First-principles data

Q: What does DFT (PBEsol) give for the (10-10) facet of Sc-Pt-Ga-Al compound Sc₃PtGa₂Al₃ in P-62m (11.5 Å thick layer)?
A: The γ_surf is 1.79 J m⁻².

Q: What does hybrid DFT (HSE06) give for the (11-20) facet of silver gallium telluride (AgGaTe₂) in R3m (6.7 Å thick layer)?
A: The electron affinity χ is 4.47 eV.

Task: estimate the optB86b-vdW result for a (001) film of Sc2TaNbGe2 (about 15 Å thick, with Hf for the outermost Sc).
Answer: N(E) within ~0.2 eV of E_F 1.041 states/eV per atom

Task: estimate the HSEsol result for Pb₄SnTe₅ (lead tin telluride) in I4/mmm.
Answer: calculated lowest direct bandgap 0.826 eV and harmonic mean of the directional hole effective masses 0.129 m0
Experimentally, Pb0.8Sn0.2Te (alloy, Fm-3m) has a band gap of 0.21 eV (300 K, p-type, near-surface region, from extrapolation of capacitance curve, electrolyte capacitance-voltage).

Task: estimate the optB86b-vdW result for the (10-11) facet of Mn-Sn compound MnSn in P6/mmm (4.2 Å thick layer) (remark: doubtful).
Answer: N(E) within ~0.2 eV of E_F 0.874 states/eV per atom and spin polarisation in the vicinity of the Fermi level -46.59 %

Task: estimate the hybrid DFT (HSE06) result for a neutral Fe vacancy (next to 3 Fe and 9 Ni) in Fe4PdNi7 in P-1 (24-atom cell, from the pure elements) (remark: doubtful: it includes the strain energy of another functional's geometry).
Answer: formation energy 1.34 eV

Task: estimate the r2SCAN+SOC result for the point defect C(N) (next to 4 Al) in WMoAl₂N₄ (tungsten molybdenum aluminum nitride) in P3m1 (substituted fraction x = 1/16).
Answer: substitutional energy 4.27 eV

Task: estimate the r2SCAN+SOC result for the (110) facet of Y-Zn-Al compound Y₄ZnAl₃ in P4/mmm (12.4 Å thick layer).
Answer: γ_surf 1.16 J m⁻²

Task: estimate the DFT (r2SCAN) result for the (110) surface of MnCo2Al3 in P4/mmm (8.0 Å film).
Answer: N(E) within ~0.2 eV of E_F 0.409 states/eV per atom, spin polarisation in the vicinity of the Fermi level -23.90 % and highest spin moment of any atom 3.819 μ_B

Q: What does DFT (PBEsol) give for the (10-10) facet of ZrPtSi (zirconium platinum silicide) in P6₃mc (10.9 Å thick layer) (remark: doubtful: the cells may differ in a second way, such as a distortion that only some of them made, so their differences needn't come from the stated change)?
A: The vacuum work function is 4.69 eV.

Task: estimate the rVV10 result for Gd substituting for Mo in 2H-MoS2 in P63/mmc (1 in 8).
Answer: unit-cell parameter a 3.303 Å, cell length c 12.29 Å, average bond length at the dopant site (6 nearest neighbors) 2.630 Å and volume change per atom 4.438 %

Task: estimate the r2SCAN+D4 result for Cs₂Zn₂STe₂(010) in C2/m (11.0 Å thick layer).
Answer: electron affinity χ 2.13 eV

Task: estimate the MGGAC result for the (10-10) facet of lithium hexafluoroantimonate (LiSbF₆) in R-3 (4.5 Å thick layer).
Answer: ionization potential (IP) 7.99 eV

Task: estimate the TM result for the Ca-Mg-Pd compound Ca₃MgPd₈ in Cm.
Answer: N(E) within ~0.4 eV of E_F 0.547 states/eV per atom

Q: What does DFT (r2SCAN) give for the Mg-Y-Zr compound Mg₆Y₂Zr in P6/mmm?
A: The atomic volume is 24.8 Å^3/atom.

Q: What does hybrid DFT (HSE06) give for the point defect Bᵢ× in Mg-Pt-Ga compound MgPt₅Ga in P4/mmm (supercell of 28 atoms)?
A: The N(E) within ~0.4 eV of E_F is 0.470 states/eV per atom.